DFT results

[one-shot HSE06 on r²SCAN+rVV10 orbitals and geometries] free-standing (111) slab of polar orthorhombic (Pca21) HfO₂ with 5 cation layers, polar c axis, 1 × (3 O → 2 N) per 45 Å² cell on each surface (remark: this method missed its lab check; the k-mesh can miss a band edge): ionization energy from the bulk VBM at the positive polar surface = 7.68 eV, ionization energy (IE) from the bulk VBM at the face with negative polarization charge = 8.44 eV